Task: estimate the G0W0@ωB97X-D3(BJ)//ωB97X-D3(BJ) result for gaseous Ru(CO)4(N2) (name: tetracarbonyl(dinitrogen)ruthenium) (remark: not checked against measurements).
Answer: binding energy of occupied level 7 (counted from the highest, with levels of like energy grouped) 17.4 eV, binding energy of occupied level 8 (counted from the highest, with levels of like energy grouped) 18.9 eV, binding energy of occupied level 9 (counted from the highest, with levels of like energy grouped) 19.2 eV, binding energy of occupied level 10 (counted from the highest, with levels of like energy grouped) 20.7 eV, binding energy of occupied level 11 (counted from the highest, with levels of like energy grouped) 34.9 eV and binding energy of occupied level 12 (counted from the highest, with levels of like energy grouped) 35.5 eV

Task: estimate the G0W0@ωB97X-D3(BJ)//ωB97X-D3(BJ) result for gaseous TiCl4(OH2) (name: aquatetrachlorotitanium) (remark: not checked against measurements).
Answer: binding energy of occupied level 7 (counted from the highest, with levels of like energy grouped) 13.2 eV, binding energy of occupied level 8 (counted from the highest, with levels of like energy grouped) 13.6 eV, binding energy of occupied level 9 (counted from the highest, with levels of like energy grouped) 14.9 eV, binding energy of occupied level 10 (counted from the highest, with levels of like energy grouped) 16.9 eV, binding energy of occupied level 11 (counted from the highest, with levels of like energy grouped) 20.6 eV and binding energy of occupied level 12 (counted from the highest, with levels of like energy grouped) 24.8 eV